## a free-standing (010) film of 6 cation layers cut from polar orthorhombic (Pca21) Hf0.5Zr0.5O2, polar axis c, Hf and Zr in alternate planes, with 3 H2O taken up on each face per 27 Å² cell
r²SCAN+rVV10 results
remark: the same calculation in HSE06 missed its lab check; some molecules are loosely bound and turn easily; sensitive to the arrangement of H; the k-mesh can miss a band edge
ionisation energy (from the bulk band edge, face with the higher vacuum level): 6.41 eV
ionisation energy (from the bulk band edge, face with the lower vacuum level): 6.35 eV

## pristine Rh(111), Cl atom (in Cl2Ti; bonded to Ti, and to Rh of the surface; one of 2 alike) of the adsorbed product of the step TiCl3* → TiCl2* + Cl* (earlier: TiCl4 dissociates at its bond to Cl), θ = 1.01 nm⁻²
PBEsol ΔSCF on r²SCAN+rVV10 geometries results
remark: not checked against measurements; the product may have lower forms
core-level Cl 2p3/2 binding-energy shift (relative to Cl bonded to Ti in gaseous TiCl4, after adding the adsorbate-free surface's work function): -2.29 eV

## InF3 bulk phase (R-3c), etch reaction InF3(s) + 2 Htfac(g) → InF(tfac)2(g) + 2 HF(g) (tfac = trifluoroacetylacetonate)
HSE06-D3(BJ)//r²SCAN+rVV10 results
remark: only r2SCAN+rVV10 has a lab check's verdict
overall reaction energy per atom removed: 2.05 eV

## an O vacancy near the interface of SiO2 on Si0.75Ge0.25(001) strained to Si, 0.9 Å into the Si0.75Ge0.25 from interface 1, total charge 0, reaction: among the atoms of Si-Si + NH3, a step that breaks N-H and forms Si-H
RPBE results
remark: one path at one site in one model; not checked against measurements
energy of the initial state relative to the neutral site alone and NH3 in the gas: 0.45 eV
energy of the final state relative to the neutral site alone and NH3 in the gas: 0.38 eV